DFT results

Calculations on YCrCo₆ (P4/mmm) with LDA (remark: doubtful) yield a shear modulus (Hill average) of 103.2 GPa, a Young's modulus (Hill average) of 266.8 GPa, an elastic constant C11 of 326.7 GPa, an elastic constant C12 of 159.4 GPa, an elastic constant C13 of 161.4 GPa and an elastic constant C33 of 316.5 GPa.

With PET-MAD-S 1.6 (machine-learned potential), we obtain for ordered Hg₀.₆Zn₀.₄Te (R3m) a shear modulus (Hill average) of 15.76 GPa, a Young's modulus (Hill average) of 41.99 GPa, an elastic constant C11 of 64.85 GPa, an elastic constant C12 of 29.60 GPa, an elastic constant C13 of 27.17 GPa and an elastic constant C33 of 79.23 GPa.